First-principles data

BaY4Ag5 in P4/mmm by r2SCAN → field gradient Vzz (Ba) -14.4 ×10²¹ V/m², field gradient's asymmetry (Ba) 0.00, quadrupole coupling size (Ba) 82.2 MHz, highest NQR line (Ba) 41.1 MHz